Formula, Space group, Case, Theory, Remark, Result
W (tungsten), "Im3̄m, no. 229", "molybdenum on a lattice site (Mo(W)), 1 in 32", WC, -, density of states within about 0.4 eV of the Fermi level 0.481 states/eV per atom
Si2CGe, P3m1, -, DFT-PBE, -, density of states within about 0.4 eV of the Fermi level 0.147 states/eV per atom
Zr₃Co₂Ni₂Si₅, "Pmm2, no. 25", "ruthenium-for-cobalt substitution (Ru(Co)) (next to 6 Si and 2 Zr), 1 in 4", RPBE, "doubtful: the average over energy may be far from the value at the Fermi level itself, and can even change the other way", density of states within about 0.4 eV of the Fermi level 0.376 states/eV per atom
Pd5CaSe, P4/mmm, -, DFT-r2SCAN, -, density of states within about 0.4 eV of the Fermi level 0.367 states/eV per atom
dhcp Al, P63/mmc, "neutral Al interstitial, 36-atom cell", DFT (LDA), -, density of states within about 0.4 eV of the Fermi level 0.389 states/eV per atom
VMo₃N₄, "P3̄m1, no. 164", -, DFT-PBEsol, -, density of states within about 0.4 eV of the Fermi level 0.421 states/eV per atom
Ir₄PdPtNi₂Si₈, "Cm, no. 8", -, LAK, -, density of states within about 0.4 eV of the Fermi level 0.234 states/eV per atom
RuCuAl4, I422, "neutral H interstitial, 24-atom cell", SCAN, "doubtful: the cells may differ in a second way, such as a distortion that only some of them made, so their differences needn't come from the stated change", density of states within about 0.4 eV of the Fermi level 0.335 states/eV per atom
LaCu₂Ge₂, "I4/mmm, no. 139", -, DFT-r2SCAN, -, density of states within about 0.4 eV of the Fermi level 0.261 states/eV per atom
CoPtNiAl₃, "C2/m, no. 12", -, DFT-PBE, -, density of states within about 0.4 eV of the Fermi level 0.513 states/eV per atom; spin polarisation near the Fermi level -4.00 %; largest spin moment on one atom 0.374 μB
TiSi₂TaC₄, "P3m1, no. 156", -, DFT-PBE, -, density of states within about 0.4 eV of the Fermi level 0.255 states/eV per atom
ordered VSSe₀.₅Te₀.₅, "P3m1, no. 156", -, DFT (LDA), -, density of states within about 0.4 eV of the Fermi level 0.743 states/eV per atom; spin polarisation near the Fermi level -9.40 %; largest spin moment on one atom 0.835 μB